Simulation summary

Calculations on HfTa2C3 (P-3m1) with PBEsol yield an average volume per atom of 11.4 Å3/atom.
Calculations on Cd3Pr (No. 225) with PBEsol (remark: not the ground state) yield a calculated band-gap energy of 0.00 eV.